{"formula": "CsCl-type RhAl with its (110) face coated by a thin layer of melt-quenched Al2O3", "case": "layer with 50 atoms nm⁻², mean of 2 structures, cell cross-section 100 Å²", "xc": "r²SCAN", "remark": "a learned potential made the layer", "mean distance between added Al atoms and their bonded Al neighbors in the substrate [Å]": 2.85, "d(Al–O), mean over bonds between added atoms and substrate [Å]": 1.85, "d(Rh–Al), mean over bonds between added atoms and substrate [Å]": 2.69}